DFT results

AlVO3 [R-3] was studied in r2SCAN+U+rVV10, where its calculated minimum direct band gap equals 1.43 eV.

Within HSE06, double perovskite WMgBa<sub>2</sub>O<sub>6</sub> is found to have a calculated minimum direct band gap of 4.47 eV, a calculated band gap including spin-orbit coupling of 4.40 eV, a crystal density of 7.23 g/cm3 and an E<sub>hull</sub> (compound itself excluded from the hull) of -44 meV/atom.

BiSmS<sub>3</sub> [No. 62] was studied in HSE06 (remark: 4f levels left out), where its calculated minimum direct band gap equals 2.31 eV.

CrZr<sub>7</sub>P<sub>16</sub>O<sub>56</sub> [No. 2] was studied in PBE0, where its calculated minimum direct band gap equals 3.17 eV, its crystal density equals 2.97 g/cm3 and its E<sub>hull</sub> (compound itself excluded from the hull) equals 21 meV/atom.

Within HSE06, InLaSrO<sub>4</sub> [No. 62] is found to have a calculated minimum direct band gap of 4.23 eV and a calculated band gap including spin-orbit coupling of 4.15 eV.

alpha-Mo<sub>3</sub>Sm<sub>2</sub>O<sub>12</sub> was studied in HSE06 (remark: 4f levels left out), where its calculated minimum direct band gap equals 4.81 eV.

Within HSE06, MgZn2Te3 [Cc] is found to have a calculated minimum direct band gap of 2.59 eV and a calculated band gap including spin-orbit coupling of 2.29 eV.

Within r2SCAN, GaCdCuS<sub>3</sub> [No. 122] is found to have a calculated minimum direct band gap of 0.94 eV.